Simulation summary

Gd₂O₂Se (gadolinium oxyselenide) [P3̄m1] was studied in SevenNet-l3i5+D3(BJ) (machine-learned potential), where its lowest optical phonon at the zone centre (negative if imaginary) equals 95.74 cm⁻¹.